1. MgZr(SO4)3 [R3c], holes: r2SCAN+SOC (remark: The holes are so heavy that they may hop rather than move in bands, which the calculation assumes) highest power factor over relaxation time (300 K) 3.8 ×10¹⁰ W/(m K² s), highest power factor over relaxation time (600 K) 5.2 ×10¹⁰ W/(m K² s), highest power factor over relaxation time (900 K) 5.0 ×10¹⁰ W/(m K² s)